Calculated properties

RPBE//rev-vdW-DF2 run on dissociation step *CH3NH → *CH3 + *NH on the (110) facet of RuAl terminated by both Al and Ru (remark: not checked against measurements) finished: reaction energy with each species adsorbed separately = -0.27 eV
r²SCAN+rVV10 run on bare zinc-blende ZnS(110), etch step (*Cl)(*SH)2ZnCl → the surface without it + ZnCl2(g) (ZnCl2 leaving; once the site has reacted with 2 HCl), simulation cell with a 1.22 nm² cross-section parallel to the surface (remark: not checked against measurements) finished: E_rxn to the isolated products = 1.24 eV
rev-vdW-DF2 run on AlCl2I* dissociating to AlClI* + Cl* on Al/Cu-terminated θ-CuAl2(101) (remark: this method puts whole depositions too far uphill) finished: reaction energy with each species adsorbed separately = 0.01 eV
rev-vdW-DF2 run on the reaction SiH3CH3* → SiH2CH3* + H* on Si-terminated C54-TiSi2(111) precovered with 1.7 C6H6 per nm², 1.82 nm² cell (remark: not checked against measurements; an adsorbed state may be short-lived) finished: reaction energy with each species adsorbed separately = -0.33 eV
optB88-vdW//rev-vdW-DF2 run on the reaction SiCl3CH2CHCH2* → SiCl2CH2CHCH2* + Cl* on Ni/Si-terminated NiSi(010) (axes b < a < c) (remark: not checked against measurements) finished: reaction energy with each species adsorbed separately = -1.02 eV
RPBE//rev-vdW-DF2 run on the reaction CCH2CH2CCCHCHC* → CCH2CH2C* + CCHCHC* on Ir(111) precovered with 3.9 N per nm², 1.03 nm² cell (remark: not checked against measurements) finished: reaction energy with each species adsorbed separately = 0.12 eV
rev-vdW-DF2 run on reaction Al(N(CH3)2)2Cl* → Al(N(CH3)2)Cl* + N(CH3)2* on Al/Cu-terminated η2-CuAl(001) (axes b < c < a) (remark: this method puts whole depositions too far uphill) finished: reaction energy with each species adsorbed separately = 0.39 eV
rev-vdW-DF2//r²SCAN+rVV10 run on O-covered Ru(10-10) (9.8 O atoms per nm² on the terrace), etch step *RuO + *O → RuO2(g) (the Ru is an adatom, and takes O from the terrace), simulation cell with a 0.92 nm² cross-section parallel to the surface (remark: not checked against measurements; a structure isn't fully relaxed; another form of the site takes a further ligand with no barrier; its electronic state is in doubt; r2SCAN+rVV10's magnetism here may be an artefact; the open-shell product is less sure) finished: E_rxn to the isolated products = 2.41 eV